When the (0 1 0) surface plane of W$_{2}$GeSi$_{3}$ in Amm2, No. 38 (6.9 Å film) is calculated with DFT (PBEsol), the surface energy σ is 2.3 J/m2.
When the (0 0 1) surface plane of Sc$_{2}$AlN$_{3}$ in Immm, No. 71 (9.2 Å film) is calculated with DFT-LDA (remark: doubtful: it includes the strain energy of another functional's geometry), the surface energy σ is 3.0 J/m2.
We ran PET-OMAD-S (machine-learned potential) on the (11-20) surface plane of InGaBi$_{2}$ in P3m1, No. 156 (7.0 Å film) and found that its surface energy σ is 0.3 J/m2.
We ran SevenNet-0 (machine-learned potential) on the (0 0 1) surface plane of B1 lead(II) selenide (15.3 Å film) and found that its surface energy σ is 0.2 J/m2.